First-principles data

According to r2SCAN+rVV10, K11In6Bi9 (#2) has a compression modulus of 22 GPa.